DFT results

r²SCAN predicts that cleavage along the (001) plane of molybdenum disilicide (space group I4/mmm) (C11b structure, cleaved between layers 1.33 Å apart, both surfaces Si-terminated) has a traction (at a rigid opening of 1.4 Å) of 18.7 GPa, a traction (at a rigid opening of 1.9 Å) of 8.02 GPa, a traction (at a rigid opening of 2.6 Å) of 2.69 GPa and a traction (at a rigid opening of 3.6 Å) of 0.72 GPa.

PBEsol + Boltzmann transport with a constant mean free path gives Pd$_{5}$AlI$_{2}$ (space group I4/mmm) (cell and coordinates from the r²SCAN meta-GGA) (remark: the same calculation in r2SCAN missed its lab check; without dispersion, so weakly bound layers or chains may lie too far apart; so anisotropic that a polycrystal's value can lie far from the mean) an ordinary weak-field Hall coefficient at 295 K (negative if electron-like) (field along a) of -5.26 ×10⁻¹⁰ m³/C, an ordinary weak-field Hall coefficient at 295 K (negative if electron-like) (field along c) of -3.30 ×10⁻¹⁰ m³/C and an ordinary weak-field Hall coefficient at 295 K (negative if electron-like) (averaged over directions) of -4.60 ×10⁻¹⁰ m³/C.